DFT results

We ran PET-OMat-S (machine-learned potential) on Pt3Pd5 (I-4m2) and found that its modulus of rigidity (Hill average) is 44.54 GPa, its Young's modulus (Voigt–Reuss–Hill average) is 124.1 GPa, its elastic stiffness constant C11 is 223.7 GPa, its elastic stiffness constant C12 is 174.5 GPa, its elastic stiffness constant C13 is 179.3 GPa and its elastic stiffness constant C33 is 224.2 GPa.
We ran PBEsol on tetragonal ordered Mg₀.₂Hg₀.₈Se₀.₄Te₀.₆ (I4̄m2, tetragonal) (remark: doubtful: differences from other cells or methods may come from unequal k-meshes, smearings or other settings) and found that its modulus of rigidity (Hill average) is 12.88 GPa, its Young's modulus (Voigt–Reuss–Hill average) is 35.17 GPa and its elastic stiffness constant C44 is 17.47 GPa.
We ran PET-MAD-S 1.6 (machine-learned potential) on trigonal ordered Hg₀.₃₇₅Cd₀.₆₂₅S₀.₈₇₅Se₀.₁₂₅ (P3m1, trigonal) and found that its modulus of rigidity (Hill average) is 13.69 GPa, its Young's modulus (Voigt–Reuss–Hill average) is 38.00 GPa, its elastic stiffness constant C11 is 76.92 GPa, its elastic stiffness constant C12 is 50.58 GPa, its elastic stiffness constant C13 is 41.59 GPa and its elastic stiffness constant C33 is 86.41 GPa.
We ran SevenNet-l3i5 (machine-learned potential) on monoclinic GeHfMg₄O₈ (C2/m, monoclinic) and found that its modulus of rigidity (Hill average) is 66.33 GPa, its Young's modulus (Voigt–Reuss–Hill average) is 171.1 GPa, its ν_H is 0.290, its v_L (polycrystal) is 6.723 km s⁻¹, its transverse sound velocity v_t of the polycrystalline aggregate is 3.657 km s⁻¹ and its Debye temperature Θ_D from the average sound velocity is 539.8 K.
When Ta2Pt3 (Cmcm) is calculated with PET-MAD-S 1.6 (machine-learned potential), the modulus of rigidity (Hill average) is 90.27 GPa, the Young's modulus (Voigt–Reuss–Hill average) is 234.3 GPa, the ν_H is 0.298, the v_L (polycrystal) is 4.031 km s⁻¹, the transverse sound velocity v_t of the polycrystalline aggregate is 2.163 km s⁻¹ and the Debye temperature Θ_D from the average sound velocity is 283.6 K.
When trigonal Ge₂NbO₁₄Sc₃Sr₃ (P321, trigonal) is calculated with MACE-MPA-0 (machine-learned potential), the modulus of rigidity (Hill average) is 16.77 GPa, the Young's modulus (Voigt–Reuss–Hill average) is 47.40 GPa, the elastic stiffness constant C11 is 112.2 GPa, the elastic stiffness constant C12 is 96.24 GPa, the elastic stiffness constant C13 is 54.13 GPa and the elastic stiffness constant C33 is 189.0 GPa.
When orthorhombic B₄CoFe₄Pd₃ (Amm2, orthorhombic) is calculated with PET-OMat-S (machine-learned potential), the modulus of rigidity (Hill average) is 55.56 GPa, the Young's modulus (Voigt–Reuss–Hill average) is 152.6 GPa, the ν_H is 0.374, the v_L (polycrystal) is 5.640 km s⁻¹, the transverse sound velocity v_t of the polycrystalline aggregate is 2.533 km s⁻¹ and the Debye temperature Θ_D from the average sound velocity is 390.9 K.
When AgAlTiTe4 (I-4) is calculated with MACE-MPA-0 (machine-learned potential), the modulus of rigidity (Hill average) is 7.04 GPa, the Young's modulus (Voigt–Reuss–Hill average) is 18.40 GPa, the elastic stiffness constant C11 is 18.67 GPa, the elastic stiffness constant C12 is 10.07 GPa, the elastic stiffness constant C13 is 16.94 GPa and the elastic stiffness constant C33 is 35.30 GPa.
We ran MACE-MPA-0 (machine-learned potential) on orthorhombic AgAuMg₂S₄ (Cmmm, orthorhombic) and found that its modulus of rigidity (Hill average) is 20.59 GPa, its Young's modulus (Voigt–Reuss–Hill average) is 55.31 GPa, its ν_H is 0.343, its v_L (polycrystal) is 4.245 km s⁻¹, its transverse sound velocity v_t of the polycrystalline aggregate is 2.074 km s⁻¹ and its Debye temperature Θ_D from the average sound velocity is 251.9 K.
When rhombohedral CuLa₂O₆Pd (R3̄, rhombohedral) is calculated with MACE-MPA-0 (machine-learned potential), the modulus of rigidity (Hill average) is 44.78 GPa, the Young's modulus (Voigt–Reuss–Hill average) is 122.3 GPa, the elastic stiffness constant C11 is 220.0 GPa, the elastic stiffness constant C12 is 135.4 GPa, the elastic stiffness constant C13 is 109.8 GPa and the elastic stiffness constant C33 is 214.5 GPa.
When hexagonal NbSe (P6₃/mmc, hexagonal) (lattice parameters set to NbS values) is calculated with PET-OMAD-S (machine-learned potential), the modulus of rigidity (Hill average) is 114.2 GPa, the Young's modulus (Voigt–Reuss–Hill average) is 301.1 GPa, the elastic stiffness constant C11 is 315.1 GPa, the elastic stiffness constant C12 is 207.8 GPa, the elastic stiffness constant C13 is 276.5 GPa and the elastic stiffness constant C33 is 480.3 GPa.
We ran r2SCAN on cubic CoMo (Pm3̄m, cubic) (lattice parameters set to TiCo values) (remark: doubtful) and found that its modulus of rigidity (Hill average) is 48.44 GPa, its Young's modulus (Voigt–Reuss–Hill average) is 136.4 GPa and its ν_H is 0.408.
When In3AlP2Sb2 (Amm2) is calculated with PBEsol, the modulus of rigidity (Hill average) is 26.21 GPa, the Young's modulus (Voigt–Reuss–Hill average) is 67.95 GPa, the ν_H is 0.296, the calculated Vickers hardness (empirical relation) is 3.958 GPa, the v_L (polycrystal) is 4.275 km s⁻¹ and the transverse sound velocity v_t of the polycrystalline aggregate is 2.300 km s⁻¹.
We ran PBEsol on MgBeMn2Te4 (R3m) (remark: not the ground state) and found that its modulus of rigidity (Hill average) is 13.26 GPa, its Young's modulus (Voigt–Reuss–Hill average) is 36.05 GPa, its elastic stiffness constant C11 is 59.13 GPa, its elastic stiffness constant C12 is 29.80 GPa, its elastic stiffness constant C13 is 32.40 GPa and its elastic stiffness constant C33 is 81.70 GPa.
When orthorhombic CoSiTa (Cmcm, orthorhombic) is calculated with PET-OMat-S (machine-learned potential), the modulus of rigidity (Hill average) is 128.7 GPa, the Young's modulus (Voigt–Reuss–Hill average) is 324.8 GPa, the energy relative to the Pnma phase is 67.69 meV per atom, the ν_H is 0.262, the v_L (polycrystal) is 5.989 km s⁻¹ and the transverse sound velocity v_t of the polycrystalline aggregate is 3.401 km s⁻¹.
We ran PBEsol on rhombohedral KLaSeTe (R3m, rhombohedral) (lattice parameters set to LaTlSeTe values) and found that its modulus of rigidity (Hill average) is 19.18 GPa, its Young's modulus (Voigt–Reuss–Hill average) is 48.64 GPa, its elastic stiffness constant C11 is 66.65 GPa, its elastic stiffness constant C12 is 21.20 GPa and its elastic stiffness constant C13 is 23.76 GPa.
When orthorhombic Co₃Lu₂NiSi₄ (I2₁2₁2₁, orthorhombic) is calculated with PET-OMat-S (machine-learned potential), the modulus of rigidity (Hill average) is 83.55 GPa, the Young's modulus (Voigt–Reuss–Hill average) is 210.6 GPa, the highest Gamma-point phonon wavenumber of the calculated cell is 436.1 1/cm, the ΔE relative to the C222 configuration is 1.066 meV per atom, the ν_H is 0.260 and the v_L (polycrystal) is 5.637 km s⁻¹.
When trigonal Hf₂S₂Se₄Sn (P3m1, trigonal) is calculated with PET-OMat-S+D3(BJ) (machine-learned potential), the modulus of rigidity (Hill average) is 25.40 GPa, the Young's modulus (Voigt–Reuss–Hill average) is 62.94 GPa, the elastic stiffness constant C11 is 126.6 GPa, the elastic stiffness constant C12 is 33.95 GPa, the elastic stiffness constant C13 is 13.58 GPa and the elastic stiffness constant C33 is 42.93 GPa.
When triclinic ordered CdSn₀.₅Ge₀.₅P₂ (P1, triclinic) is calculated with PET-OMat-S+D3(BJ) (machine-learned potential), the modulus of rigidity (Hill average) is 28.74 GPa, the Young's modulus (Voigt–Reuss–Hill average) is 74.96 GPa, the highest Gamma-point phonon wavenumber of the calculated cell is 394.0 1/cm, the ΔE relative to the I4̄ configuration is 45.64 meV per atom, the ν_H is 0.304 and the v_L (polycrystal) is 4.661 km s⁻¹.
We ran PET-MAD-S 1.6 (machine-learned potential) on KSbSeTe (R3m) and found that its modulus of rigidity (Hill average) is 15.91 GPa, its Young's modulus (Voigt–Reuss–Hill average) is 40.29 GPa, its elastic stiffness constant C11 is 52.34 GPa, its elastic stiffness constant C12 is 17.23 GPa, its elastic stiffness constant C13 is 18.72 GPa and its elastic stiffness constant C33 is 44.54 GPa.
When trigonal BiGaHRb (P3m1, trigonal) is calculated with r2SCAN, the modulus of rigidity (Hill average) is 15.13 GPa, the Young's modulus (Voigt–Reuss–Hill average) is 37.52 GPa, the elastic stiffness constant C11 is 62.31 GPa, the elastic stiffness constant C12 is 19.20 GPa, the elastic stiffness constant C13 is 11.45 GPa and the elastic stiffness constant C33 is 27.48 GPa.
We ran PET-OMAD-S+D3(BJ) (machine-learned potential) on TlNa4Cl5 (Immm) and found that its modulus of rigidity (Hill average) is 13.72 GPa, its Young's modulus (Voigt–Reuss–Hill average) is 35.40 GPa, its ν_H is 0.290, its v_L (polycrystal) is 3.691 km s⁻¹, its transverse sound velocity v_t of the polycrystalline aggregate is 2.007 km s⁻¹ and its Debye temperature Θ_D from the average sound velocity is 234.1 K.
We ran PET-OMat-S (machine-learned potential) on monoclinic Ag₅Tl₃ (C2/m, monoclinic) (remark: doubtful: it relaxed to a cell whose proportions differ from the given one's by over 8%) and found that its modulus of rigidity (Hill average) is 7.50 GPa, its Young's modulus (Voigt–Reuss–Hill average) is 21.48 GPa, its ν_H is 0.432, its v_L (polycrystal) is 2.383 km s⁻¹, its transverse sound velocity v_t of the polycrystalline aggregate is 0.826 km s⁻¹ and its Debye temperature Θ_D from the average sound velocity is 100.2 K.
When orthorhombic Cd₅GaMn₂ (Pbam, orthorhombic) is calculated with PET-OMat-S (machine-learned potential), the modulus of rigidity (Hill average) is 21.16 GPa, the Young's modulus (Voigt–Reuss–Hill average) is 56.20 GPa, the ν_H is 0.328, the v_L (polycrystal) is 3.207 km s⁻¹, the transverse sound velocity v_t of the polycrystalline aggregate is 1.622 km s⁻¹ and the Debye temperature Θ_D from the average sound velocity is 202.4 K.